First-principles data

* NiAl (CsCl prototype), Σ3 (112)[1-10] symmetric tilt grain boundary, Cl on Al site, one solute per 0.80 nm² of GB, occupying the Al site that is most compressed: r2SCAN (remark: not checked against measurements) bulk-to-segregation-site energy difference for the solute, substitutional in bulk NiAl as reference (negative = exothermic segregation) -0.14 eV